First-principles data

DD-PBE0 on HSE06 geometries run on antiferrodistortive SrTiO3, Mg_Ti-V_O pair, charge +1, spin 1/2, on the O site with 4 Sr and 2 Ti at a mean 2.49 Å, about C1 symmetry, nucleus: Sr with 11 O at 2.60 to 2.84 Å, 2.6 Å from the atom with the most spin (remark: this charge is never the stable one; some of the distortion may be the host's own) finished: C_Q(⁸⁷Sr) = -28.8 MHz, Voronoi spin population of the atom = -0.004 electrons